ZnAlSbTe in Pmn21 / r²SCAN / shear modulus G 28 GPa / Young's modulus E 72 GPa